First-principles data

Crystal; Case; Method; Nearest-neighbor La–N distance [Å]; La–N stretching force constant for the nearest N atom [eV/Å²]; La–N distance (2nd to 4th nearest N atoms) [Å]; Bond-stretching force constant between lanthanum and each of its 2nd to 4th closest nitrogen atoms [eV/Å²]
cubic BN; La_B, charge state +2; r2SCAN; 1.91; 24.0; 2.06; 19.3